Calculated properties

We ran r2SCAN meta-GGA on Sr4CaCdAl14 [I-42m] and found that its atomic volume is 23.6 Å³ per atom.
When Mg4PtPdGe2 [P-6m2] is calculated with PET-MAD-S 1.6 (machine-learned potential), the B0 is 76 GPa.
We ran HSE06 hybrid DFT on Nb4Ru5Co [C2/m] and found that its average DOS within approximately ±0.2 eV of the Fermi level is 0.289 states/eV per atom.
We ran DFT (PBEsol) on the (100) surface of V2Co2Zn [P4/mbm] (10.1 Å film) and found that its magnetic moment is 0.25 μB per atom.
We ran r2SCAN+D3(BJ) on HfSnS4 [P3m1] and found that its theoretical width of the largest electronic gap close to EF is 1.431 eV and its theoretical HOMO-LUMO energy gap ΔEHL is 1.431 eV.
When KVCl6 [F-43m] is calculated with SCAN+rVV10, the theoretical band gap Eg is 1.07 eV.
When a neutral Zr vacancy in Y3Zr2N4 [P-3m1] (36-atom cell) is calculated with HSE06 hybrid DFT, the average DOS within approximately ±0.4 eV of the Fermi level is 0.344 states/eV per atom.
We ran HSE06 hybrid DFT on the (11-20) surface of HgZn3S4 [P3m1] (5.8 Å film) and found that its mean nearest-neighbour (NN) spacing is 2.312 Å, its separation of the film's two opposite outermost atomic planes is 4.553 Å and its shortest interatomic distance d_min is 2.256 Å.
When Sb on the Pb site (Sb_Pb) (site 1 of 3) in SrPb3Ti4O12 [Amm2] (substituted fraction x = 1/6) is calculated with AM05 (remark: doubtful: the moment doesn't fit the electron count, so bands are partly filled on this k-mesh), the net spin magnetisation per cell is 0.768 Bohr magnetons and the largest single-site spin moment (m_max) is 0.187 Bohr magnetons.
We ran WC on Ni6Ge2Si [P-62m] and found that its average DOS within approximately ±0.4 eV of the Fermi level is 0.458 states/eV per atom.
We ran PET-MAD-S 1.6 (machine-learned potential) on HfZr2W3N6 [P3] and found that its formation energy is -1.08 eV atom⁻¹.
We ran DFT (PBEsol) on a neutral Mg-on-Pd antisite (site 1 of 4) in MgPd9Cu2 [P4/mmm] (48-atom cell) and found that its average DOS within approximately ±0.4 eV of the Fermi level is 0.854 states/eV per atom.